Calculated properties

At the DFT-r2SCAN level, orthorhombic Cu5O4F (Cmmm, orthorhombic) (remark: the magnetic order is undecided) shows a highest magnetic moment on any atom of 0.62 μ_B, a magnetic polarization J of 0.19 T, an unsigned degree of spin polarisation at EF of 9 % and an energy advantage of parallel spin alignment over the best alternative arrangement of -47 meV per magnetic atom.
At the DFT-r2SCAN level, Ti2VGa (P4/mmm) shows a highest magnetic moment on any atom of 1.76 μ_B, a magnetic polarization J of 0.31 T, an unsigned degree of spin polarisation at EF of 56 % and an energy advantage of parallel spin alignment over the best alternative arrangement of 11 meV per magnetic atom.
At the r2SCAN+rVV10 level, trigonal Pt2TeSe4 (P3m1, trigonal) shows a mean atomic volume of 22.4 A^3/atom.
At the DFT-r2SCAN level, orthorhombic Gd3RuO7 (Cmc21, orthorhombic) (remark: the magnetic order is undecided) shows a highest magnetic moment on any atom of 6.87 μ_B, a magnetic polarization J of 0.56 T and an energy advantage of parallel spin alignment over the best alternative arrangement of -12 meV per magnetic atom.
At the r2SCAN+rVV10 level, triclinic Cr2SiSe5 (P-1, triclinic) shows a calculated Eg^dir of 0.21 eV.
At the vdW-DF-cx level, rhombohedral Sb2TeSe2 (R-3m, rhombohedral) shows a net magnetic moment μ of 0.00 μ_B/atom.
According to DFT-r2SCAN, cubic TaRu27Si26 (Pm-3m, cubic) has an incompressibility of 281 GPa.
According to DFT-r2SCAN, Ni2Pd3 (P-3m1) has a mean atomic volume of 13.6 A^3/atom.
According to r2SCAN+rVV10, tetragonal WBi3 (P4/nmm, tetragonal) has a net magnetic moment μ of 0.00 μ_B/atom.
At the r2SCAN+D4 level, monoclinic La2I3Br2 (P21/m, monoclinic) shows an incompressibility of 22 GPa.
According to r2SCAN+U, tetragonal MoSbO4 (P-421m, tetragonal) has a net magnetic moment μ of 0.00 μ_B/atom.
At the r2SCAN+U level, Cs3NaFe12O20 (Fm-3) shows a net magnetization μ₀M with unconstrained spin directions of 0.00 T and a stabilization energy of the lowest collinear or noncollinear state relative to the ferromagnet of 295 meV per magnetic atom.